Calculated properties

NiPt<sub>3</sub>S<sub>4</sub> [Fmmm] | TASK (remark: doubtful: the gap is so narrow that the bands may be inverted) | conduction-band effective mass: 0.69 m_e
BaAg2 [P6/mmm], (11-20) surface, 14.4 Å film | HSE06 | density of states N(E) averaged over approximately E<sub>F</sub> ± 0.2 eV: 0.298 states/eV per atom